Zn₂SnO₄ (#91), Ga replacing Sn
functional: HSE06
nearest-neighbour Ga–O distance, charge state +1: 1.92 Å
gallium displacement from the lattice site in the +1 charge state: 0.30 Å
nearest-neighbour Ga–O distance, charge state -1: 1.95 Å
gallium displacement from the lattice site in the -1 charge state: 0.01 Å